[dielectric-dependent range-separated hybrid r²SCAN] Pt on Mo's site beside an adatom of H in free-standing monolayer 2H-MoS2: most stable charge with Fermi level in mid gap = 0.00 e, highest stable charge = 1 e, lowest stable charge = -1 e
[scalar-relativistic r²SCAN] an isolated pair of neutral N and Au atoms, lowest electronic state found: highest occupied orbital energy (1.1 Å apart) = -4.96 eV, highest occupied orbital energy (1.2 Å apart) = -5.23 eV, highest occupied orbital energy (1.3 Å apart) = -5.56 eV, highest occupied orbital energy (1.4 Å apart) = -5.88 eV, highest occupied orbital energy (1.5 Å apart) = -6.18 eV, highest occupied orbital energy (1.6 Å apart) = -6.45 eV